[r2SCAN-D4//ωB97X-D3(BJ)] gaseous H2SO4, name: sulfuric acid: adiabatic ionization energy = 11.00 eV
[HSE06 on r2SCAN geometries] amorphous In-Zn oxide (In:Zn = 1:2), In atom (neighbours O at 2.08, 2.16, 2.18, 2.21, 2.28 and 2.31 Å; nearest metal Zn at 3.04 Å; 4.99 Å from the defect) at an O vacancy (charge +1; the missing O was bonded to 4 Zn; nearest metals Zn at 1.9 Å, Zn at 1.9 Å, Zn at 2.0 Å, Zn at 2.4 Å and Zn at 3.4 Å) (remark: not checked against measurements; a learned potential made the glass; it may ionize in a larger cell; this method's Ga and In couplings were 30 to 70% too small in two measured radicals; the isotropic part lacks core polarization; this form is never the stable one in HSE06): isotropic ¹¹⁵In hyperfine coupling = 69.4 MHz, principal ¹¹⁵In hyperfine value (smallest in size) = 67.9 MHz, principal ¹¹⁵In hyperfine value (middle in size) = 67.9 MHz, principal ¹¹⁵In hyperfine value (largest in size) = 72.3 MHz
[r2SCAN ΔSCF] amorphous InGaZnO4, O atom (neighbours Zn at 1.88 Å (which has 3 O), Zn at 1.98 Å (4 O), Zn at 2.05 Å (4 O), Zn at 2.12 Å (4 O); 2.34 Å from the defect) at an O vacancy (charge +2; the missing O was bonded to 2 In and 2 Zn; nearest metals Zn at 2.2 Å, In at 2.3 Å, In at 2.4 Å, Zn at 2.5 Å and Zn at 3.4 Å) (remark: not checked against measurements; a learned potential made the glass; without the cell's charged background, about 0.2 eV higher per unit of positive charge): core-level O 1s binding-energy shift (relative to its element's mean in the defect-free film) = 0.34 eV
[HSE06-D3(BJ)//r2SCAN+rVV10] α-phase Al₂O₃(0001) surface after hydroxylation, with an areal density of bridging OH of 15.3 nm⁻², reaction O-H* + O-GaEt2* → (O)2GaEt* + C2H6 (later ligand exchange; following O-H* + GaEt3 → O-GaEt2* + C2H6; the grafted Ga is bonded to one O and one OH of the surface), 1.37 nm² cell (remark: not checked against measurements): reaction energy (to the separated products) = -0.23 eV, reaction energy (to the separated products, at the best site found) = -0.78 eV, reaction energy (to the adsorbed products, before desorption) = -0.57 eV, desorption energy of the gaseous product = 0.34 eV
[rev-vdW-DF2] N,N'-dimethylacetamidinate on NiAl(110) with mixed Al–Ni termination, 1.64 nm² cell, Me-amd: N,N'-dimethylacetamidinate: work function (0.6 per nm²) = 4.04 eV, mean Bader charge per adsorbate (0.6 per nm²) = -0.88 e, work function (1.2 per nm²) = 3.49 eV, mean Bader charge per adsorbate (1.2 per nm²) = -0.91 e, work function (1.8 per nm²) = 3.06 eV, mean Bader charge per adsorbate (1.8 per nm²) = -0.93 e
[r2SCAN-D4//ωB97X-D3(BJ)] dissociative ionization of gaseous SnCl₂(NH₂)₂ by electron impact to give SnCl₂(NH₂) + NH₂⁺ + 2 e⁻ (remark: not checked against measurements): thermochemical threshold energy at 0 K = 13.82 eV
[HSE06] diamond-cubic Ge [Fd-3m], Sb on Ge's site next to a vacancy of Ge, net spin 2 μB at charge -1 and 1 μB at charge -2 (remark: the spin is unsure; depends on the cell's size; such barriers missed their lab check, and real ones can be far lower): Marcus capture barrier (hole capture at charge -2) = 0.37 eV
[HSE06 on HSE06+D3(BJ) geometries] a-HfO₂/ML-WSe₂, Hf atom (bonded to 7 O at 1.98 to 2.34 Å; 2.0 Å from the defect's centre; 2.9 Å into the amorphous HfO2 from the interface) at an O dangling bond (backed by two Hf) (charge -1; 1.6 Å into the amorphous HfO2 from the interface) in a stack (remark: one small model of the interface): intrinsic-atomic-orbital (IAO) charge of Hf (ground state) = 1.58 e